Calculated properties

Calculations on the (11-20) intermetallic CoCu3 surface (P-6m2, No. 187) (3.7 Å film) with PBEsol+DMFT yield a maximum PM-phase persistent d-shell moment of 1.512 μB, a largest instantaneous d-shell moment m_inst of 1.819 μB and an effective mass enhancement of 4.571.